Computed values

Crystal; Space group; Method; Remark; ΔH_mix relative to Sr2ZrTiO6 (I4/m) and Ca2ZrTiO6 (I4/m) [meV atom⁻¹]
ordered Sr0.5Ca0.5Zr0.5Ti0.5O3; I-4; r2SCANh; doubtful: it includes the strain energy of another functional's geometry; 3.257